First-principles data

## Al3FeZr3Si2 [P31m, no. 157], neutral iron-on-zirconium antisite, 27-atom cell, from the pure elements
LAK results
remark: doubtful: it includes the strain energy of another functional's geometry
defect formation energy: 1.9 eV